crystal; symmetry; case; method; remark; result
Sr3CaO4; P-43m; -; r2SCAN; -; "density 3.683 g/cm³; mean distance to the nearest neighbour 2.332 Å; lattice constant a 5.489 Å; mean distance from Ca to its 4 nearest neighbours 2.285 Å; mean distance from Sr to its 4 nearest neighbours 2.409 Å"
Hf3Ru2Au; P4/mmm; -; SG4; -; energy of formation -0.66 eV/atom
ordered HfGa0.5Al0.5; Fm-3m, cubic; -; MS-B86bl; -; volume 18.6 Å³/atom
AuAlI4; I-4, tetragonal; -; LDA+U; -; mean electron mass 0.30 m_e
In5AlP4Sb2; P3m1, trigonal; +1.5% [1-100] uniaxial strain, lateral dimensions fixed; r2SCAN; -; "mean distance to the nearest neighbour 2.578 Å; shortest distance from Al to its first shell of neighbours 2.367 Å; longest distance from Al to its first shell of neighbours 2.582 Å"
CaCdSe2; P4/mmm; on the lattice of CaMgSe2; r2SCAN; -; density of states within about 0.2 eV of the Fermi level 0.072 states/eV per atom
ZrGa2Ge; P4/mmm, tetragonal; -; PBEsol; -; volume 17.1 Å³/atom
Hf4Nb4Ni3Pd; I4mm, tetragonal; -; PBEsol; -; volume 16.6 Å³/atom
La6InAgZn4; I4/mmm, tetragonal; using the Y6InAgZn4 cell parameters; PBEsol; -; lowest optical phonon at the zone centre (negative if imaginary) -41.03 cm⁻¹
TiZr2N; Immm, orthorhombic; -; r2SCAN; without LO-TO splitting; top optical phonon 620 cm-1
TiB3N4; Pm, monoclinic; -; PBEsol; -; calculated band gap 0.00 eV
ordered In0.5Ga0.5N; P-4m2, tetragonal; under biaxial strain of +2% in the (100) plane; r2SCAN; -; volume 13.8 Å³/atom